formula	symmetry	functional	remark	theoretical optical absorption onset relative to E_g [eV]	energy at which direct absorption first reaches 10 per micrometre [eV]	α_dir(589 nm) [per μm]	ideal solar cell efficiency for a 0.5 μm thick absorber with direct absorption only [%]
Ca3Ce2PuP6	C2/m	r²SCAN shifted to the HSE06 gap	-	0.21	1.30	48	23.2
C19H12BrN3O2	P-1	r²SCAN+rVV10 shifted to the HSE06 gap	-	0.43	2.83	0.00	9.1
LiAg2CuBr4	Pmn21	r²SCAN+rVV10 shifted to the HSE06 gap	-	0.04	4.72	0.00	7.2
Rb3TbSc2Se6	C2/m	r²SCAN+rVV10 shifted to the HSE06 gap	4f levels left out	0.76	3.27	0.00	2.3
Rb2LiYSb2	Ibam	r²SCAN+rVV10 shifted to the HSE06 gap	-	0.59	2.33	0.74	19.2
LaYCrN4	P21/m	r²SCAN shifted to the HSE06 gap	-	0.43	3.10	0.00	7.2
Rb2Zn2SnTe4	C2/m	r²SCAN+rVV10 shifted to the HSE06 gap	-	0.50	2.79	2.8	17.7
BiScO4	P2/c	r²SCAN shifted to the HSE06 gap	-	0.22	3.29	0.00	7.7
LaHPo	P-6m2	r²SCAN shifted to the HSE06 gap + spin-orbit coupling	-	0.42	2.47	1.9	15.9
Co3Pa(BO3)4	C2	r²SCAN+U shifted to the HSE06 gap	-	0.01	2.94	6.0	22.2
Fr4PoS	P4/mmm	r²SCAN+rVV10 shifted to the HSE06 gap	-	0.61	3.08	0.30	13.4
ordered InTe0.5S2.5	P1	r²SCAN+rVV10 shifted to the HSE06 gap	-	0.21	2.94	0.00	6.9
RbLiTiSe3	C2/c	r²SCAN+rVV10 shifted to the HSE06 gap	-	0.01	2.17	8.0	30.1
Li2CeSmSe4	P2/m	r²SCAN shifted to the HSE06 gap	4f levels left out	0.31	4.44	0.00	7.7
Tl3Sc3HfS8	R-3m	r²SCAN shifted to the HSE06 gap	-	1.11	3.09	0.050	6.2
YBi2O4Cl	P4/mmm	r²SCAN shifted to the HSE06 gap	-	0.53	4.63	0.00	4.3
Ag3PSe4	I-42m	r²SCAN+rVV10 shifted to the HSE06 gap	-	0.14	2.20	7.9	28.5
NaCa2PuTe4	P2/m	r²SCAN+rVV10 shifted to the HSE06 gap	-	0.22	3.03	3.6	25.0
SnSb2O6	P-31m	r²SCAN shifted to the HSE06 gap	-	0.45	3.59	0.00	6.6
MnPaTeS2	P21/m	r²SCAN shifted to the HSE06 gap	-	0.04	0.96	24	26.6
BiSeBr	P63mc	r²SCAN shifted to the HSE06 gap + spin-orbit coupling	-	0.01	1.95	14	30.3
Cs2RbInBi2	Ibam	r²SCAN shifted to the HSE06 gap + spin-orbit coupling	-	0.08	1.33	24	9.3
Li2CuNiO4	C2/c	r²SCAN+U shifted to the HSE06 gap	-	0.46	2.62	0.00	10.9
La3BeSbS7	P63	r²SCAN shifted to the HSE06 gap	-	0.44	2.96	0.00	9.2
SrMg2BiSb	P3m1	r²SCAN shifted to the HSE06 gap + spin-orbit coupling	-	0.43	2.08	11	19.2
LiIrF6	R-3	r²SCAN shifted to the HSE06 gap	-	0.04	2.00	14	13.9
SnSi2As4	P-42m	r²SCAN shifted to the HSE06 gap	-	0.54	1.74	25	4.0
Ag3BiSe3	R-3	r²SCAN+rVV10 shifted to the HSE06 gap	-	0.15	1.78	42	27.0
Cs2Ho2HfTe6	C2/m	r²SCAN+rVV10 shifted to the HSE06 gap	4f levels left out	0.72	2.32	0.57	12.3
Ba4GaIr2O10	Cmc21	r²SCAN shifted to the HSE06 gap	-	0.01	1.43	12	31.0
CaReO4	Pbcn	r²SCAN shifted to the HSE06 gap	-	0.07	1.66	41	25.0
CuMoF6	I4/mmm	r²SCAN+U shifted to the HSE06 gap	-	0.27	5.25	0.00	8.8